Simulation summary

## the reaction Si3H8* → SiH3SiH2SiH2* + H* on Si-terminated CoSi2(111) precovered with 2.7 Me-amd per nm², 1.49 nm² cell, Me-amd: N,N'-dimethylacetamidinate
harmonic transition-state theory on optB88-vdW//rev-vdW-DF2 results
remark: the same calculation in rev-vdW-DF2 missed its lab check on clean surfaces' barriers; the layer has a lower arrangement that the search missed
log10 of the forward rate constant in s⁻¹ (200 °C): 3.0
log10 of the forward rate constant in s⁻¹ (300 °C): 4.5
log10 of the forward rate constant in s⁻¹ (400 °C): 5.5
log10 of the reaction probability per collision from the gas (300 °C, if the layer doesn't block it): -6.6